Simulation summary

[DD-RSH-CAM] c-indium oxide, As_O: trap level Et − Ev (+/3+) = 2.79 eV, trap depth Ec − Et (+/3+) = 0.91 eV